First-principles data

With r2SCAN+rVV10, we obtain for an I atom (bonded to C, and to Ti of the surface) of intact adsorbed EtI on bare TiN(100) (coverage 0.86 per nm²) an I–C bond length of 2.18 Å, a length of the I-Ti bond to the substrate of 3.07 Å and a height z (z = 0 at the top heavy atom of the adsorbate-free surface) of 3.0 Å.